{"compound": "monoclinic HfO2", "space_group": "P21/c", "system": "Si on Hf's site next to Y on Hf's site, charge -1, atom: Y with 7 O at 2.13 to 2.38 Å, part of the defect", "method": "r2SCAN ΔSCF", "remark": "such values missed their lab check, which had only other elements", "core-level Y 3d binding-energy shift (relative to Y on Hf's site at charge -1) [eV]": 0.44, "initial-state part of the Y 3d shift (relative to Y on Hf's site at charge -1) [eV]": 0.43, "final-state (screening) part of the Y 3d shift (relative to Y on Hf's site at charge -1) [eV]": 0.01}
{"compound": "gaseous PH(tBu)", "system": "name: (tert-butyl)hydridophosphorus", "method": "G0W0@ωB97X-D3(BJ)//ωB97X-D3(BJ)", "remark": "not checked against measurements", "binding energy of occupied level 13 (counted from the highest, with levels of like energy grouped) [eV]": 22.5, "binding energy of occupied level 14 (counted from the highest, with levels of like energy grouped) [eV]": 25.7}
{"compound": "amorphous Ta2O5 with 4.7 OH per nm²", "system": "C atom (in C4H13N2OTi; bonded to 3 H and N; C-N 1.44 Å; one of 2 alike) of the adsorbed product of the step O-Ti(NMe2)3* + H2O → O-Ti(NMe2)2(OH)* + HNMe2 (earlier: Ti(NMe2)4 binds at O-H and loses NMe2 as HNMe2), coverage 0.79 per nm²", "method": "PBEsol ΔSCF on r2SCAN+rVV10 geometries", "remark": "not checked against measurements; one small patch, and a learned potential made the glass; the surface is metastable, as it has a lower form; the product may have lower forms", "core-level C 1s binding-energy shift (relative to C bonded to 3 H and N in gaseous Ti(NMe2)4, a mean over 8 such atoms) [eV]": -0.28}
{"compound": "NO on θ-TaN(0001) with a full NH layer in place of the next N layer", "system": "coverage 1.12 per nm², intact", "method": "RPBE", "remark": "not checked against measurements; an idealized termination; a bond of the surface opens", "adsorption energy (negative if bound) [eV]": 0.05}
{"compound": "amorphous multicomponent oxide with In, Ga and Zn cations in a mole ratio of 2:1:1", "system": "O atom (of those within 4 Å) whose 1s level changes most at an O vacancy (charge +2)", "method": "LAK with a full core hole on r2SCAN geometries", "remark": "such values missed their lab check; a learned potential made the glass; some sites aren't minima in HSE06; some sites include a lasting rearrangement of the glass", "shift of the onset of the O K-edge absorption (relative to the same atom without the defect, mean over 34 sites) [eV]": -0.11, "shift of the onset of the O K-edge absorption (relative to the same atom without the defect, lowest of 34 sites) [eV]": -1.23, "shift of the onset of the O K-edge absorption (relative to the same atom without the defect, highest of 34 sites) [eV]": 0.62, "scatter (1σ) of the shift of the onset of the O K-edge absorption (over 34 sites) [eV]": 0.40, "shift of the onset of the O K-edge absorption (relative to the same atom without the defect, mean over the 4 sites where it's bonded to 2 In and 1 Ga) [eV]": -0.23, "shift of the onset of the O K-edge absorption (relative to the same atom without the defect, mean over the 4 sites where it's bonded to 2 In, 1 Ga and 1 Zn) [eV]": 0.02}
{"compound": "hydroxylated α-Al2O3(1-102), with 4.1 terminal OH and 4.1 bridging OH per nm², after adsorbing 0.8 HF per nm²", "system": "1.22 nm² cell", "method": "r2SCAN+rVV10", "remark": "from a provisional projection; the starting surface has a lower form", "mean ICOHP of the intact back bonds to O before the modification (surface Al bonded to 1 F of the added atoms) [eV]": -4.15, "mean ICOHP of the intact back bonds to O after the modification (surface Al bonded to 1 F of the added atoms) [eV]": -4.38}
{"compound": "P substituting for Si near the interface of SiO2 on Si3N4", "system": "0.9 Å into the amorphous SiO2 from interface 2, at a site bonded to 1 N + 3 O", "method": "HSE06 hybrid DFT", "remark": "one site in one model", "net spin moment (charge state -1) [μB]": 0.00, "length of the P atom's shortest bond, to O (charge state -1) [Å]": 1.619, "intrinsic atomic orbital (IAO) charge of the P atom (charge state -1) [e]": 1.21}
{"compound": "gaseous WOS2", "system": "name: oxodisulfidotungsten", "method": "G0W0@ωB97X-D3(BJ)//ωB97X-D3(BJ)", "remark": "not checked against measurements", "binding energy of occupied level 7 (counted from the highest, with levels of like energy grouped) [eV]": 13.5, "binding energy of occupied level 8 (counted from the highest, with levels of like energy grouped) [eV]": 13.8, "binding energy of occupied level 9 (counted from the highest, with levels of like energy grouped) [eV]": 20.9, "binding energy of occupied level 10 (counted from the highest, with levels of like energy grouped) [eV]": 28.5}
{"compound": "the transition state of the gas-phase ligand exchange AlF3 + SiCl(CH3)3 → AlClF2 + SiF(CH3)3", "system": "singlet path", "method": "ωB97X-D3(BJ)", "magnitude of the imaginary frequency [cm-1]": 181, "total Hirshfeld charge on the first reactant's atoms [e]": -0.21}
{"compound": "regular Si–Si bond with a single additional H atom, near the SiO2/Si-strained Si0.75Ge0.25(001) interface", "system": "1.5 Å into the Si0.75Ge0.25 from interface 1", "method": "TASK", "remark": "one site in one model; the passivant doesn't stay bonded at the defect; the defect moves or rebonds away from this site; the same calculation in HSE06 missed its lab check", "transition level above valence band of Si0.75Ge0.25 (0/-1) [eV]": 0.60}
{"compound": "O vacancy plus H close to the interface between orthorhombic-phase Hf0.5Zr0.5O2(100) and amorphous SiO2", "system": "1.8 Å into the orthorhombic Hf0.5Zr0.5O2 from interface 1", "method": "HSE06 hybrid DFT", "remark": "one site in one model; the passivant doesn't stay bonded at the defect; its depth differs with its charge", "net spin moment (charge state +2) [μB]": 1, "length of the H atom's shortest bond, to O (charge state +2) [Å]": 0.972, "intrinsic atomic orbital (IAO) charge of the H atom (charge state +2) [e]": 0.41, "largest Hirshfeld spin of one atom, on Zr (charge state +2) [μB]": 0.74}
{"compound": "an interstitial O2 molecule in amorphous Ga-Zn oxide (Ga:Zn = 5:1)", "system": "mean over sites beside voids", "method": "HSE06 hybrid DFT", "remark": "a learned potential made the glass; not checked against measurements, and a related check on crystals missed", "transition level below conduction band (0/-2) [eV]": 1.00, "transition level below conduction band (0/-1) [eV]": 1.12, "transition level below conduction band (-1/-2) [eV]": 0.89}